Simulation summary

With SOGGA, we obtain for AgAu5 (space group P4/mmm) (remark: doubtful) a mean density of states in a window of roughly ±0.2 eV centred on EF of 0.250 states/eV per atom. Calculations on chalcopyrite AgFeSe2 with r2SCAN yield a total magnetic moment per atom of 0.00 μB/atom.